DFT results

compound  space group  theory  result
HgC$_4$N$_2$H$_4$Br$_2$  C2/m  r2SCAN+rVV10  hole mass (at 2° from c) 0.50 m_e; hole mass (along b) 5.6 m_e; hole mass (at 2° from the normal to the bc plane) 12 m_e
NH4Au(SCN)2  C2/c  r2SCAN+rVV10  hole mass (along b) 0.25 m_e; hole mass (at 15° from [10−1]) 2.2 m_e; hole mass (at 4° from [101]) 4.2 m_e
Ba6 Ge2 H1 N1  P2$_1$/c  r2SCAN+rVV10  hole mass (along a) 0.69 m_e; hole mass (normal to the ab plane) 0.95 m_e; hole mass (along b) 1.1 m_e
Ba3CdRuO6  R-3c  r2SCAN meta-GGA  hole mass (in the ab plane) 14 m_e; hole mass (along c) 2.7 m_e
La1 O2 S1 Sc1  P4mm  r2SCAN meta-GGA  hole mass (in the ab plane) 0.93 m_e; hole mass (along c) 3.3 m_e
Cs2 F6 Mn1 Na1  I4/mmm  r2SCAN+U  hole mass (in the ab plane) 17 m_e; hole mass (along c) 7.2 m_e
Na2SO4  Pnma  r2SCAN meta-GGA  hole mass (along b) 5.3 m_e; hole mass (along c) 7.6 m_e; hole mass (along a) 17 m_e
Au1 La1 S2  C2/m  r2SCAN+rVV10  hole mass (at 9° from the normal to the ab plane) 0.58 m_e; hole mass (along b) 1.7 m_e; hole mass (at 9° from a) 1.9 m_e
cascandite (CaScSi$_3$O$_8$(OH))  -  r2SCAN meta-GGA  hole mass (at 9° from [1−1−1]) 4.3 m_e; hole mass (at 10° from [111]) 7.8 m_e; hole mass (at 9° from [01−1]) 18 m_e
ZnNiVO4  C2221  r2SCAN+U  hole mass (along b) 7.5 m_e; hole mass (along c) 9.4 m_e
O6 Sr1 Ti2 Zn1  C2/c  r2SCAN meta-GGA  hole mass (at 3° from the normal to the bc plane) 1.5 m_e; hole mass (along b) 3.9 m_e; hole mass (at 3° from c) 7.6 m_e
Cl3 S8 Sb1  P-1  r2SCAN+rVV10  hole mass (at 13° from [01−1]) 0.95 m_e; hole mass (at 26° from [011]) 6.2 m_e; hole mass (at 4° from the normal to the bc plane) 20 m_e